First-principles data

one Cr atom on defect-free freestanding single-layer 1H-NbS₂
functional: RPBE on rev-vdW-DF2 geometries
remark: not checked against measurements; assumes that the spin changes freely
through-plane migration barrier across the sheet from the landing site: 2.86 eV

one Al atom on free-standing monolayer GaSe with one Se vacancy in the upper face
functional: rev-vdW-DF2 on r2SCAN+rVV10 geometries
remark: not checked against measurements; may not be converged; a trap on the path costs more to leave; from below, a trap on the path costs more to leave
through-sheet diffusion barrier from above, starting at the landing site: 1.26 eV
penetration barrier from below, relative to the landing site: 1.22 eV

isolated molybdenum atom on a free-standing hexagonal BN monolayer with a divacancy
functional: HSE06+rVV10 on r2SCAN+rVV10 geometries
remark: not checked against measurements; assumes that the spin changes freely; leaving the opening costs more
through-plane migration barrier across the sheet from the landing site: 1.21 eV

single Y adatom on a free-standing pristine 1T-PtSe₂ monolayer
functional: rev-vdW-DF2 on r2SCAN+rVV10 geometries
remark: not checked against measurements; may not be converged; a trap on the path costs more to leave
through-plane migration barrier across the sheet from the landing site: 0.54 eV

single Fe adatom on a free-standing h-BN monolayer containing a single N vacancy
functional: r2SCAN+rVV10
remark: not checked against measurements; leaving the opening costs more
through-sheet diffusion barrier from above, starting at the landing site: 3.09 eV
penetration barrier from below, relative to the landing site: 3.09 eV

single Ir atom on freestanding monolayer h-BN with a tetravacancy (one B and its three nearest neighbours missing)
functional: rev-vdW-DF2 on r2SCAN+rVV10 geometries
remark: not checked against measurements; leaving the opening costs more
through-plane migration barrier across the sheet from the landing site: 0.02 eV

single Re adatom on a free-standing pristine 1T-ZrS₂ monolayer
functional: rev-vdW-DF2 on r2SCAN+rVV10 geometries
remark: not checked against measurements
through-plane migration barrier across the sheet from the landing site: 1.57 eV

one Au atom on free-standing graphene with a single C vacancy whose 3 rim atoms are replaced by N
functional: r2SCAN+rVV10
remark: not checked against measurements
through-plane migration barrier across the sheet from the landing site: 3.61 eV

single Mn adatom on a free-standing h-BN monolayer containing a single N vacancy
functional: HSE06+rVV10 on r2SCAN+rVV10 geometries
remark: not checked against measurements; the top is a crossing of two electronic states; assumes that the spin changes freely
through-sheet diffusion barrier from above, starting at the landing site: 2.88 eV
penetration barrier from below, relative to the landing site: 2.88 eV